When arsenic replacing tin in cassiterite (SnO2) (defects of charge +1 at 1 × 10²⁰ cm⁻³, no scattering by free electrons or holes) is calculated with PBEsol (partly with r2SCAN force constants) + T-matrix and Boltzmann transport (remark: the same calculation in r2SCAN missed its lab check on dopants that give free carriers), the mode-averaged phonon scattering rate at 1.5 THz due solely to defect-induced mass disorder is 0.13 ns⁻¹, the mode-averaged phonon scattering rate at 2 THz due solely to defect-induced mass disorder is 0.47 ns⁻¹, the mode-averaged phonon scattering rate at 3 THz due solely to defect-induced mass disorder is 4.3 ns⁻¹, the mode-averaged phonon scattering rate at 4 THz due solely to defect-induced mass disorder is 16 ns⁻¹, the mode-averaged phonon scattering rate at 6 THz due solely to defect-induced mass disorder is 16 ns⁻¹ and the mode-averaged phonon scattering rate at 8 THz due solely to defect-induced mass disorder is 26 ns⁻¹.
We ran PBEsol (partly with r2SCAN force constants) + T-matrix and Boltzmann transport on antimony replacing arsenic in zinc blende AlAs (F-43m) (neutral point defects, number density 1·10²⁰ cm⁻³) (remark: the same calculation in r2SCAN missed its lab check) and found that its mode-averaged phonon scattering rate at 0.5 THz due solely to defect-induced mass disorder is 0.0080 ns⁻¹, its mode-averaged phonon scattering rate at 1 THz due solely to defect-induced mass disorder is 0.17 ns⁻¹, its mode-averaged phonon scattering rate at 1.5 THz due solely to defect-induced mass disorder is 1.5 ns⁻¹, its mode-averaged phonon scattering rate at 2 THz due solely to defect-induced mass disorder is 14 ns⁻¹, its mode-averaged phonon scattering rate at 3 THz due solely to defect-induced mass disorder is 16 ns⁻¹ and its mode-averaged phonon scattering rate at 4 THz due solely to defect-induced mass disorder is 14 ns⁻¹.